Calculated properties

1. β-Si3N4(0001) with 6.0 NH2/nm² and 6.0 NH/nm², band of the antisymmetric N-H stretch of weakly hydrogen-bonded NH2 bonded to Hf and Si (one mode per cell) at the reacting site after the step N-Hf(NH2)(NEtMe)2* + NH3 → N-Hf(NH2)2(NEtMe)* + HNEtMe (earlier: Hf(NEtMe)4 binds at N-H and loses NEtMe as HNEtMe, then NH3 replaces the grafted group's NEtMe with NH2, releasing HNEtMe), lateral cell size 1.5 nm²: r2SCAN+rVV10 (remark: the product may have lower forms) mean bond distance of the stretching bonds 1.016 angstrom, Cartesian force constant of the bonded pair projected onto the bond axis 40.4 eV/Å², H···N hydrogen-bond length 2.60 angstrom
2. H2 adsorbed on Ru(0001) already carrying 5.9 CO adsorbates per square nanometre, simulation cell of 1.02 nm² in the surface plane: rev-vdW-DF2 Bader charge on the adsorbate (net) -0.03 e, ΔΦ_ads -0.03 eV, ω_max of the adsorbate (harmonic) 2388 cm-1
3. bare α-Al2O3(0001), surface O atom (bonded to W of the adsorbate; 4.6 Å above the adsorbate-free surface's top heavy atom) beside reacted WCl6 (split into Cl5OW (with O from the slab, on Al) and Cl (on Al)), coverage 0.73 per nm²: r2SCAN+rVV10 (remark: other products may be lower) d(O–W_ads) 1.67 angstrom
4. shorted Hf0.5Zr0.5O2-based FeCAP (Pca21 phase, (001) orientation) with CoSi2(001) electrodes terminated by silicon, 8 cation planes thick, ordered alloy, fluorite-type CoSi2 strained to fit the film, abrupt single-domain model, polarization counted from cubic fluorite, with 1/2 O removed for each outermost cation at its top interface, polarized toward the top interface: PBEsol on r2SCAN+rVV10 geometries (remark: the same calculation in HSE06 missed its lab check; the electrode is strained by up to 5.1%) electron Schottky barrier height with polarization pointing away from the interface 1.26 eV, Schottky barrier for electrons ΦBn (P toward the contact) 1.12 eV, hole barrier height for polarization directed away from the interface 2.76 eV, depth of the valence-band maximum below the electrode Fermi level (P toward the interface) 2.90 eV
5. amorphous Al2O3 on an amorphous InGa3Zn2O8 substrate, O atom (bonded to 1 Al at 1.78 Å, 1 Ga at 1.88 Å and 1 In at 2.23 Å; 2.0 Å from the defect's centre; 0.5 Å into the amorphous InGa3Zn2O8 from the interface) at an O vacancy (charge 0; 0.2 Å into the amorphous InGa3Zn2O8 from the interface) in a stack: PBEsol ΔSCF on HSE06 geometries (remark: atoms' shifts narrowly missed their lab check; one small model of the interface) O 1s core-level shift with respect to the mean binding energy in the interior of a-InGa3Zn2O8 without the defect -0.16 eV, initial-state part of ΔEB(O 1s) w.r.t. the mean EB of interior sites in amorphous InGa3Zn2O8 with the defect absent -0.31 eV, core-hole relaxation contribution to the O 1s chemical shift vs. the defect-free a-InGa3Zn2O8 interior average 0.15 eV
6. anatase TiO2 [I41/amd], Mg on Ti's site next to N on O's site, charge 0, spin 1/2, about Cs symmetry, nucleus: Ti with 6 O at 1.90 to 1.97 Å, 4.5 Å from the atom with the most spin, mean of 2 alike: HSE06 hybrid DFT ⁴⁷Ti principal hyperfine coupling constant (smallest in magnitude) -0.37 MHz, ⁴⁷Ti hyperfine matrix eigenvalue with the second-largest absolute value -0.39 MHz, ⁴⁷Ti hyperfine matrix eigenvalue with the largest absolute value -0.68 MHz, core correction A1c to the isotropic ⁴⁷Ti HFCC 0.00 MHz
7. amorphous In-Ga oxide (In:Ga = 2:1), O atom (bonded to 3 In; 3.56 Å from the defect) at an O vacancy (charge 0; the missing O was bonded to 2 In and 1 Ga; nearest metals Ga at 1.5 Å, In at 1.9 Å, In at 2.4 Å, In at 3.2 Å and Ga at 3.3 Å): r2SCAN meta-GGA (remark: not checked against measurements; a learned potential made the glass; with the core hole its sign may differ) O 1s binding energy shift in the initial-state approximation, relative to the O mean in the pristine film -0.48 eV, initial-state oxygen 1s core-electron binding energy minus that of the same atom without the defect -0.03 eV
8. (1,3-cyclohexadiene)(methylcyclopentadienyl)iridium adsorbed on bare Cu(111), molecularly adsorbed at 0.67 per nm²: r2SCAN+rVV10 (remark: this method missed its lab check; partly dissociated, with a bond stretched by over 18%) adsorption energy E_ads (negative = exothermic) -1.25 eV
9. reaction Hf(N(CH3)2)3Cp(NH)* → Hf(N(CH3)2)2Cp(NH)* + N(CH3)2* on Hf/N-terminated HfN(100): rev-vdW-DF2 Hf-N bond length in the transition state (breaking bond) 3.78 angstrom, imaginary frequency of the transition state (magnitude, rigid slab) 145 cm-1, q_Bader(ads) at the TS -1.60 e, ZPE correction to Ea,fwd -0.05 eV
10. amorphous Ga-Zn oxide (Ga:Zn = 2:1), Ga atom (bonded to 4 O; 3.92 Å from the defect) at an O vacancy with one H 2.0 Å away (charge -1; as H on metal; the missing O was bonded to 2 Ga and 2 Zn; the metals nearest to the vacant site are Ga at 1.5 Å, Zn at 1.6 Å, Ga at 2.0 Å, Zn at 2.7 Å and Zn at 2.8 Å): r2SCAN meta-GGA (remark: such values missed their lab check; a learned potential made the glass; metals trap two of the electrons) ⁷¹Ga quadrupolar coupling constant C_Q -19.5 MHz, quadrupolar asymmetry 0.62
11. W [Im-3m], C_i-O_i defect pair, supercell with 108 lattice sites: r2SCAN meta-GGA C–O interatomic distance (most energetically favourable geometry identified) 2.51 angstrom
12. SiH2I2 on the bare AlN(10-10) surface, molecularly adsorbed at 1.08 per nm²: RPBE-D3//r2SCAN+rVV10 (remark: not checked against measurements; at best metastable, as a reacted form is lower in r2SCAN+rVV10) adsorption energy E_ads (negative = exothermic) -3.09 eV
13. HfZrO4 [Pc], pair made of a substitutional Al impurity at the Hf site and a substitutional F impurity at the O site, polar orthorhombic phase, Hf and Zr in alternate (001) planes, charge -1, spin 1/2, on the O site with 2 Hf and 1 Zr at a mean 2.11 Å, about C1 symmetry, nucleus: Zr with 7 O at 2.07 to 2.26 Å, 3.52 Å from the atom with the most spin: r2SCAN on HSE06 geometries (remark: not checked against measurements) CQ(⁹¹Zr) -29.9 MHz
14. amorphous Ga-Zn oxide (Ga:Zn = 1:5), O atom (bonded to 1 Ga and 2 Zn; 2.81 Å from the defect) at an O vacancy holding one H (charge +1; as H on metal; the missing O was bonded to 4 Zn; nearest metals Zn at 1.8 Å, Zn at 1.9 Å, Zn at 2.6 Å, Zn at 2.7 Å and Zn at 3.1 Å): r2SCAN meta-GGA (remark: such values missed their lab check; a learned potential made the glass) ¹⁷O QCC (C_Q) 3.57 MHz, quadrupolar asymmetry 0.64
15. outward transport of carbon atoms at the Al3Ti (110) facet terminated by aluminum, 1.4 C atoms/nm², from the lowest-energy site at a depth of 2.15–5 Å to the lowest-energy site within 2.15 Å below the surface: rev-vdW-DF2 (remark: not checked against measurements; a whole plane shifted sideways, so it may depend on the slab's size) overall ΔE‡ (no ZPE correction) 1.80 eV, ZPE(TS) − ZPE(IS) -0.04 eV, preexponential factor A at 300 °C 1e+13 s⁻¹
16. Zn-Mo codoped zincblende GaN with 37.5% and 12.5% of the cations replaced, respectively, fully relaxed, single Ga24Zn18Mo6N48 SQS: DFT-LDA (remark: not checked against measurements) cell parameter a 4.514 angstrom
17. gaseous MoCl(NCMe), name: (acetonitrile)chloromolybdenum: G0W0@ωB97X-D3(BJ)//ωB97X-D3(BJ) (remark: not checked against measurements; a ground state's spin is unsure) negative of the energy of occupied level 7 relative to vacuum, counted from the highest, degenerate levels grouped 10.8 eV, negative of the energy of occupied level 8 relative to vacuum, counted from the highest, degenerate levels grouped 13.9 eV, negative of the energy of occupied level 9 relative to vacuum, counted from the highest, degenerate levels grouped 16.2 eV, negative of the energy of occupied level 10 relative to vacuum, counted from the highest, degenerate levels grouped 17.1 eV, negative of the energy of occupied level 11 relative to vacuum, counted from the highest, degenerate levels grouped 18.6 eV, negative of the energy of occupied level 12 relative to vacuum, counted from the highest, degenerate levels grouped 22.3 eV
18. α-cristobalite SiO2(101) surface with 4.9 single silanols/nm², etch step (*NH)(*O)2SiF + HCl(g) → (*NH)(*O)SiClF + *OH (HCl breaking the Si-O back bond; NH in place of one of the site's O neighbours), periodic slab with a lateral area of 1.63 nm²: rev-vdW-DF2//r2SCAN+rVV10 (remark: r2SCAN+rVV10 missed its lab check on barriers) E(TS) − E(adsorbed reactants) 1.43 eV, energy of the transition state with respect to the infinitely separated reactants 1.10 eV, back-reaction barrier 0.29 eV
19. non-crystalline In-Ga oxide of metal composition In:Ga = 1:2, O atom (of a hydroxyl; neighbours Ga at 1.95 Å (which has 5 O), In at 2.21 Å (5 O); H at 0.985 Å; 0.98 Å from the defect) at interstitial H (charge -1; as a hydroxyl; nearest metals Ga at 2.4 Å, Ga at 2.6 Å, In at 2.6 Å, Ga at 2.7 Å and In at 3.0 Å): r2SCAN meta-GGA (remark: not checked against measurements; a learned potential made the glass; metals trap two of the electrons, and in HSE06 such forms are almost never as stable as charge +1; without the cell's charged background, about 0.2 eV higher per unit of positive charge; with the core hole its sign may differ) O 1s binding energy shift in the initial-state approximation, relative to the O mean in the pristine film 0.28 eV, initial-state oxygen 1s core-electron binding energy minus that of the same atom without the defect 0.24 eV
20. β-Ga2O3, pair made of a substitutional Ca impurity at the Ga site and a substitutional F impurity at the O site, ground-state structure at each charge state q: r2SCAN meta-GGA (remark: not checked against measurements) lowest principal elastic dipole moment at charge 0 (positive sign: defect expands the lattice) 12.0 eV, middle principal value of the elastic dipole tensor Pij at q = 0 (positive = expands the crystal) 13.7 eV, P1 in the 0 charge state (elastic dipole principal values ordered P1 ≥ P2 ≥ P3, positive for dilatation of the crystal) 17.0 eV
21. non-crystalline SrTiO3, reaction Ti-O + NH3 → Ti-NH2 + H-O of one molecule with one Ti-O bond, at one 1.92 Å bond picked as typical, with the attacked Ti bonded to 5 O, and the leaving O to 3 Ti and 2 Sr at angles of 84°, 92°, 102° and 114° to the bond: rev-vdW-DF2 on r2SCAN+rVV10 geometries (remark: barely checked against measurements; a learned potential made the glass; other bonds change too; probably about 0.2 eV too low, to judge by coupled cluster on molecules; the search is unsure in glasses with a metal; includes the molecule's move from another atom, where it may react more easily; the attacked bond doesn't fully break) ETS − E(lowest state of the molecule beside the bond) 1.13 eV
22. wurtzite GaN, pair made of a substitutional Ge impurity at the Ga site and F at an interstitial site, charge +1, spin 1/2, about C1 symmetry, nucleus: Ga with 4 N at 1.89 to 1.95 Å, 1.89 Å from the atom with the most spin: DD-PBE0 on HSE06 geometries (remark: this charge is never the stable one) ⁶⁹Ga quadrupole coupling constant 18.0 MHz, local spin population from Voronoi analysis -0.003 electrons
23. MoP [P-6m2], free-standing 0.65 nm thick (11-20) film, 4 atomic layers, with 5.6 H atoms/nm² adsorbed in an ordered layer on the top face, 300 K, current along [0001]: RPBE on rescaled r2SCAN geometries (remark: not checked against measurements; functionals differ widely on its moments) ballistic conductance per unit width G/W 4.63 G₀/nm, ballistic conductance per unit cross-sectional area 0.551 ×10¹⁵ S/m², ballistic conductance per unit area normalised by its bulk value 0.748, CRTA conductivity divided by the bulk value at identical τ 0.409, majority-spin fraction of the ballistic conductance 48 %, ballistic conductance ratio G/G_clean (same crystallographic direction) 0.855
24. InAlP2 (P-4m2) at a substitutional Be doping level of 1.4×10²¹/cm³ (12.5% of In positions), ordered alloy supercell, periodic charge-neutral doping, pristine r2SCAN lattice constants, SOC not included: LAK on r2SCAN geometries (remark: the same calculation in HSE06 missed its lab check) plasma effective mass of holes (undoped host, rigid bands, same carrier density) 0.733 m0, unscreened plasma energy Ep for an equal density of holes in the frozen band structure of the undoped crystal 1.60 eV